{"formula": "clean (111) surface of iridium", "case": "surface Ir atom (bonded to H and 9 Ir, and to Si of the adsorbate; 0.2 Å above the adsorbate-free surface's top heavy atom) beside the adsorbed product of the step SiH2Cl* → SiH2* + Cl* (earlier: SiH2Cl2 dissociates at its bond to Cl), surface coverage 0.98 nm⁻²", "xc": "PBEsol ΔSCF on r2SCAN+rVV10 geometries", "remark": "its lab check passed, but had no case like this; one H had left the Si atom beforehand, which the equation doesn't show; the product may have lower forms", "Ir 4f7/2 binding energy (referenced to the Fermi level, calibrated to one measured line) [eV]": 60.71, "XPS chemical shift of Ir 4f7/2 from the substrate component [eV]": -0.10}